According to rev-vdW-DF2, the band of the rock of CH3 bonded to C (mixed with the bend of CH bonded to two C and Hf; the higher in wavenumber of 2 such; 3 modes per cell) at the reacting site after the step O-H* + Hf(MeCp)2Me(OMe) → O-Hf(MeCp)2(OMe)* + CH4 on α-cristobalite SiO2(101) with 4.9 single silanols per nm² (1.6 nm² cell) (remark: such values missed their lab check in r2SCAN+rVV10; the product may have lower forms) has an intensity-weighted band centre (harmonic) of 1017 1/cm.

According to DFT (r2SCAN), the fluorine–boron complex (F$_{\mathrm{i}}$–B$_{\mathrm{Si}}$) in diamond cubic Si (charge 0, C1 but nearly Cs symmetry, local vibrational mode: the 4th highest of 4, shared by the defect's B and F) has a harmonic vibrational frequency of 588 1/cm, a harmonic wavenumber ν̃ after ¹¹B → ¹⁰B isotope substitution of the defect boron atom of 591 1/cm and a harmonic LVM frequency ω with one ³⁰Si instead of ²⁸Si at a distance of 1.74 Å from the defect F atom of 586 1/cm.